Calculated properties

BiIn2Te3 (Immm), (105) surface; r2SCAN+rVV10; surface energy σ 0.38 J/m²
MnNi<sub>5</sub> (Cmmm), (010) surface plane; r2SCAN; surface energy σ 2.54 J/m²
Nb<sub>2</sub>O<sub>2</sub>(Se<sub>2</sub>O<sub>5</sub>)(SeO<sub>3</sub>)<sub>2</sub> (Pc), (100) surface plane; r2SCAN (remark: may be polar); surface energy σ 1.00 J/m²
post-perovskite Fe<sub>2</sub>O<sub>3</sub> (Cmcm), (021) surface plane; r2SCAN+U; surface energy σ 1.17 J/m² [experimental value: Fe2O3 (haematite, R-3c): mean surface energy 1.357 J/m² (surface free energy in vacuo)]
ordered Mg<sub>0.5</sub>Cd<sub>0.5</sub>Se (P-4m2), (100) surface plane; r2SCAN+rVV10; surface energy σ 0.56 J/m²
Mn<sub>2</sub>Co (Cmcm), (131) surface plane; r2SCAN; surface energy σ 2.10 J/m²
PbGeS<sub>2</sub> (R3m), (11-20) surface plane; r2SCAN+rVV10; surface energy σ 0.44 J/m²
K<sub>2</sub>PdBi<sub>2</sub> (Cmcm), (100) surface plane; r2SCAN+rVV10; surface energy σ 0.37 J/m²
bromellite (BeO), (10-10) surface plane; r2SCAN; surface energy σ 1.57 J/m²
KCuMnSe<sub>3</sub> (P2<sub>1</sub>/m), (10-1) surface plane; r2SCAN; surface energy σ 0.32 J/m²
BaMgO<sub>2</sub> (P3<sub>1</sub>21), (11-22) surface plane; r2SCAN; surface energy σ 1.07 J/m²
W<sub>5</sub>Ge<sub>3</sub> (I4/mcm), (112) surface plane; r2SCAN; surface energy σ 1.59 J/m²
GdRhTe (F-43m), (331) surface plane; r2SCAN (remark: may be polar); surface energy σ 1.09 J/m²
Y<sub>3</sub>Pd<sub>2</sub>Zn<sub>9</sub> (Immm), (121) surface plane; r2SCAN; surface energy σ 1.36 J/m²
W2Si (Fddd), (100) surface; r2SCAN+rVV10; surface energy σ 3.07 J/m²
Mn<sub>6</sub>FeCo<sub>5</sub> (Immm), (011) surface plane; r2SCAN; surface energy σ 2.46 J/m²
La5Sb4S (I4/m), (310) surface; r2SCAN+rVV10; surface energy σ 0.68 J/m²
O-form P<sub>2</sub>O<sub>5</sub>, (021) surface plane; r2SCAN; surface energy σ 0.65 J/m²
Ba<sub>3</sub>Sn<sub>5</sub> (Cmcm), (100) surface plane; r2SCAN; surface energy σ 0.55 J/m²
Mg2Cd2Te3Se (C2), (11-1) surface; r2SCAN+rVV10; surface energy σ 0.44 J/m²
B2 TiCo (Pm-3m), (110) surface; r2SCAN; surface energy σ 2.30 J/m²
Pt<sub>5</sub>Ge (C2/m), (110) surface plane; r2SCAN; surface energy σ 1.47 J/m²
Ba2CdSe3 (Pnma), (101) surface; r2SCAN+rVV10; surface energy σ 0.60 J/m²
HfZr2N4 (Pnma), (100) surface; r2SCAN; surface energy σ 1.87 J/m²
CaHf<sub>3</sub>N<sub>4</sub> (P6<sub>3</sub>/mmc), (10-12) surface plane; r2SCAN; surface energy σ 1.81 J/m²
Co4Ga3Ge (R3), (11-20) surface; r2SCAN; surface energy σ 1.72 J/m²
ordered Cd<sub>0.2</sub>Zn<sub>0.8</sub>O (Cmc2<sub>1</sub>), (530) surface plane; r2SCAN; surface energy σ 1.10 J/m²
Ba<sub>2</sub>La<sub>2</sub>O<sub>5</sub> (Pnma), (121) surface plane; r2SCAN; surface energy σ 0.75 J/m²
Mn2FeAl3 (P4/mmm), (110) surface; r2SCAN; surface energy σ 1.76 J/m²
HfTe<sub>4</sub> (P4/mcc), (210) surface plane; r2SCAN; surface energy σ 0.24 J/m²
Tl<sub>2</sub>Mn<sub>2</sub>(SO<sub>4</sub>)<sub>3</sub> (P2<sub>1</sub>3), (100) surface plane; r2SCAN+U; surface energy σ 0.47 J/m²
scheelite-type KTcO<sub>4</sub>, (114) surface plane; r2SCAN; surface energy σ 0.23 J/m²